Simulation summary

rev-vdW-DF2 predicts that subsurface interstitial F under the stepped Mo(321) surface (the most weakly bound atom of an adsorbed layer of 5.4 F atoms/nm² (3 per cell), with the others left on the surface, most stable site up to 2.15 Å deep) has a maximum host-atom displacement induced by all F atoms in the cell of 0.59 Å and a total strain energy of the substrate in the simulation cell, arising from all its F atoms of 2.43 eV.